Calculated properties

Q: What does vdW-DF2 give for CoPuC₂ (space group Amm2) (+2.25% biaxial strain in the (001) plane, other dimensions held)?
A: The mean density of states in a window of roughly ±0.2 eV centred on EF is 1.479 states/eV per atom, the average Fermi velocity is 0.850 10⁵ m/s, the spin polarization ratio near the Fermi energy is 91.69 % and the largest atomic spin magnetic moment is 5.106 Bohr magnetons.

Q: What does MACE-MPA-0 (machine-learned potential) give for ZrPb₅BaO₈ (space group Immm)?
A: The ΔHf is -1.77 eV/atom.

Task: estimate the HSE12s result for PdHf₂N (space group Cmcm) (+3% uniaxial strain along [100]).
Answer: mean density of states in a window of roughly ±0.2 eV centred on EF 0.510 states/eV per atom

Task: estimate the DFT-PBEsol result for Bi₂Si₂O₇ (space group C2/m) (-0.5% biaxial strain in the (001) plane).
Answer: harmonic average of the effective mass of holes over crystal directions 0.894 m₀, total energy per atom referenced to zero strain 0.359 meV per atom and mean in-plane normal stress in the tension-positive convention -0.761 GPa

Q: What does r2SCAN+SOC give for KNp2Te6 (space group Immm) (+3% biaxial strain in the (001) plane) (remark: doubtful: the k-mesh, or the interpolation on it, may be too coarse)?
A: The net magnetic moment μ is 0.71 Bohr magnetons per atom.

Task: estimate the DFT-r2SCAN result for Fe₂Ti₂Zr₂As₃ (space group Ima2).
Answer: ΔHf -0.66 eV/atom

Task: estimate the DFT-HSE06 result for SnPd₂Sb (space group Amm2) (remark: doubtful: it includes the strain energy of another functional's geometry).
Answer: ΔHf -0.54 eV/atom

Task: estimate the GAM result for Zn₂CsI₅ (space group C2).
Answer: ΔHf -0.95 eV/atom

Q: What does DFT (LDA) give for ruthenium monoboride (space group Immm)?
A: The mean density of states in a window of roughly ±0.2 eV centred on EF is 0.310 states/eV per atom and the average Fermi velocity is 6.161 10⁵ m/s.

Task: estimate the r2SCAN+rVV10 result for Fe₂WCSn (space group P4/mmm) (+2% biaxial strain in the (001) plane, other dimensions held).
Answer: theoretical bandgap energy 0.00 eV

Task: estimate the EV93 result for Hf2ZrSn2Se10 (space group P-3m1) (-1% biaxial strain in the (0001) plane).
Answer: theoretical bandgap energy 0.54 eV

Q: What does PET-OMat-S (machine-learned potential) give for CuLi₈ (space group I4/mmm) (-1% biaxial strain in the (100) plane)?
A: The total energy per atom referenced to zero strain is 0.379 meV per atom and the mean in-plane normal stress in the tension-positive convention is -0.350 GPa.

Q: What does r2SCAN+D3(BJ) give for C₆H₉AlF₃NO (space group P2₁/c) (remark: doubtful: two programs disagree under rVV10)?
A: The average volume per atom is 9.6 Å^3/atom.

Q: What does DFT-r2SCAN give for Ta₅C₆ (space group Cmmm) (on the lattice of Ta5B6)?
A: The avg. NN distance rNN is 1.967 Å and the mean first-shell distance ⟨R⟩ for the C site is 2.099 Å.

Q: What does HSE06+D3 give for C2Cl4N3P (space group Cmcm) (-0.75% biaxial strain in the (010) plane)?
A: The theoretical bandgap energy is 4.95 eV.

Q: What does DFT-PBEsol give for RhAl2 (space group Fm-3m)?
A: The mean density of states in a window of roughly ±0.2 eV centred on EF is 0.473 states/eV per atom, the average Fermi velocity is 8.051 10⁵ m/s, the Voigt–Reuss–Hill shear modulus is 38.45 GPa, the Young's modulus (Voigt–Reuss–Hill average) is 105.3 GPa, the elastic stiffness constant C11 is 182.1 GPa and the elastic stiffness constant C12 is 109.7 GPa.

Q: What does DFT-PBEsol give for AlAgY (space group C2/m)?
A: The transverse wave speed cT in a polycrystalline solid is 2.611 km/s and the elastic Debye temperature θD is 314.9 K.

Q: What does DFT-r2SCAN give for Au₅Ta (space group P4/mmm) (+1.5% uniaxial strain along [100])?
A: The unit cell dimension c is 11.98 Å, the ρ_calc is 18.36 g/cm³, the avg. NN distance rNN is 2.877 Å, the minimum first-shell coordination distance d_min of Au is 2.853 Å, the largest Au–ligand distance in the first coordination shell is 2.993 Å and the average Poisson strain is -0.574 %.

Task: estimate the HSE06+D3 result for HI₃ (space group P2₁/m) (at 1.5 GPa).
Answer: a 5.667 Å, lattice constant b 4.253 Å, unit cell dimension c 11.56 Å, ρ_calc 4.670 g/cm³, avg. NN distance rNN 2.143 Å and minimum first-shell coordination distance d_min of I 1.621 Å

Q: What does PET-OMat-S (machine-learned potential) give for Cd₃Mg₃S₄Se₂ (space group P3m1) (+3% biaxial strain in the (0001) plane)?
A: The average volume per atom is 26.7 Å^3/atom.

Task: estimate the PBEsol+DMFT result for PtFe₃Mn₄ (space group Fmmm) (on the lattice of Mn4Fe3Ni).
Answer: largest paramagnetic-state d-shell local moment at long times 1.964 Bohr magnetons and maximum instantaneous local moment of a d shell 2.668 Bohr magnetons

Task: estimate the HSE06+D3(BJ) result for C₁₄H₁₀N₄Te₄ (space group P1̄) (at 1 GPa).
Answer: theoretical bandgap energy 0.00 eV

Task: estimate the DFT-PBEsol result for PbHgAg₂S₂Te₂ (space group C2) (-1% uniaxial strain along [010]).
Answer: average volume per atom 28.7 Å^3/atom

Task: estimate the DFT-HSE06 result for Pb3CdTe4 (space group R-3m) (+2.4% biaxial strain in the (0001) plane).
Answer: a 4.641 Å, unit cell dimension c 43.19 Å, ρ_calc 7.696 g/cm³, avg. NN distance rNN 3.204 Å, minimum first-shell coordination distance d_min of Pb 3.257 Å and largest Pb–ligand distance in the first coordination shell 3.281 Å

Q: What does DFT-r2SCAN give for Nb3Au (space group Pm-3n)?
A: The mean density of states in a window of roughly ±0.2 eV centred on EF is 1.432 states/eV per atom.

Task: estimate the MACE-MPA-0 (machine-learned potential) result for Cu₃Pt₂Co₂ (space group C2/m).
Answer: incompressibility 175 GPa

Task: estimate the MACE-MPA-0 (machine-learned potential) result for OsNi12Ga3 (space group P4/mmm).
Answer: minimum optical phonon frequency ω_min at the Γ point (imaginary modes negative) 67.74 1/cm

Task: estimate the DFT-r2SCAN result for GeSnC (space group I-4m2).
Answer: mean density of states in a window of roughly ±0.2 eV centred on EF 0.269 states/eV per atom

Task: estimate the DFT-r2SCAN result for WSi₄C₅ (space group P3m1).
Answer: ΔHf -0.10 eV/atom

Task: estimate the PBEsol+D3 result for Al₃In₃N₄As₂ (space group P3m1).
Answer: mean density of states in a window of roughly ±0.4 eV centred on EF 0.147 states/eV per atom

Task: estimate the PET-OMat-S (machine-learned potential) result for Hg₂Cd₃STe₄ (space group R3m).
Answer: ΔHf -0.34 eV/atom

Task: estimate the DFT-HSE06 result for Cu₅U (space group F4̄3m).
Answer: ΔHf 0.21 eV/atom